[LAK on r²SCAN geometries] Nb-substituted InGaZnO4 (R3m, 11.1% of the In sublattice, 1.4×10²¹ cm⁻³), crystalline, separate Ga and Zn layers, periodic dopants (q = 0, site sym. m), undoped r2SCAN cell, w/o SOC (remark: not checked against measurements; another form is close in energy, and other methods may prefer it): mean energy of the second-lowest minority-spin Nb d level in the conduction band (above the valence band edge) = 4.66 eV, bottom of the second-lowest minority-spin Nb d level in the conduction band (above the valence band edge) = 4.42 eV, top of the second-lowest minority-spin Nb d level in the conduction band (above the valence band edge) = 4.87 eV, filling of the second-lowest minority-spin Nb d level in the conduction band = 0.0 %, share on Nb of the second-lowest minority-spin Nb d level in the conduction band = 58 %